{"compound": "Y at the bcc Mo Σ3(110) twist grain boundary", "system": "one solute atom per 0.84 nm²", "method": "DFT (r2SCAN)", "remark": "this method missed its lab check", "segregation energy from a substitutional site in bulk Mo (negative if bound) (most stable site) [eV]": -0.10}
{"compound": "Ni at the coincidence-site interface joining Mo(110) to TiN(001)", "system": "one solute atom per 0.84 nm², matched at 12:10 surface cells, rotated by 26.2°, TiN strained by -1.9% and -4.1%", "method": "DFT (PBEsol)", "remark": "not checked against measurements; an idealized interface, with no sites tried inside the TiN", "segregation energy from a substitutional site in bulk Mo (negative if bound) (most stable site) [eV]": -1.81}
{"compound": "Ga at the coincidence interface of Mo(110) with Ru(0001)", "system": "substituting on the most compressed Mo site, one solute atom per 1.05 nm², matched at 15:16 surface cells, rotated by 24.7°, Ru strained by 3% and 0.9%", "method": "DFT (r2SCAN)", "remark": "not checked against measurements; an idealized interface, with no sites tried inside the Ru", "segregation energy from a substitutional site in bulk Mo (negative if bound) [eV]": -0.22}